Computed values

r²SCAN gives interstitial Cl in amorphous In2O3 (charge -1, as a chloride ion, with Cl bonded to In at 2.46 Å, In at 2.93 Å) (remark: a learned potential made the glass) a highest harmonic wavenumber of the defect's atoms, with the host held of 263 cm-1 and a Bader charge of that Cl of -0.66 e.
r²SCAN gives interstitial Cl in amorphous In-Ga-Zn-O with an In:Ga:Zn atomic ratio of 4:1:1 (charge -1, as a chloride ion, with Cl bonded to In at 2.60 Å, In at 2.77 Å, In at 2.85 Å, In at 2.87 Å) (remark: a learned potential made the glass) a highest harmonic wavenumber of the defect's atoms, with the host held of 258 cm-1 and a Bader charge of that Cl of -0.71 e.
r²SCAN predicts that interstitial Cl in amorphous InGaZnO4 (cooling rate of 3 × 10¹² K/s) (charge -1, as a chloride ion, with Cl bonded to Zn at 2.47 Å, Zn at 2.59 Å, Zn at 2.83 Å) (remark: a learned potential made the glass) has a highest harmonic wavenumber of the defect's atoms, with the host held of 203 cm-1 and a Bader charge of that Cl of -0.70 e.
r²SCAN gives interstitial O in amorphous In-Ga oxide (In:Ga = 1:1) (charge -2, as an oxide ion, with O bonded to Ga at 1.85 Å, Ga at 1.93 Å, In at 2.20 Å, In at 2.64 Å) (remark: a learned potential made the glass) a highest harmonic wavenumber of the defect's atoms, with the host held of 652 cm-1 and a Bader charge of that O of -1.34 e.
r²SCAN gives the Cl_O defect in a-In-Ga-O (In/Ga = 3/1) (charge +1, as a chloride ion, with Cl bonded to Ga at 2.46 Å, In at 2.51 Å, Ga at 2.59 Å, In at 2.70 Å) (remark: a learned potential made the glass) a highest harmonic wavenumber of the defect's atoms, with the host held of 288 cm-1 and a Bader charge of that Cl of -0.65 e.